Computed values

TaMoCN [P-6m2], (11-20) surface, 7.2 Å film
functional: PBE
remark: doubtful: it includes the strain energy of another functional's geometry
specific surface energy: 1.20 J m-2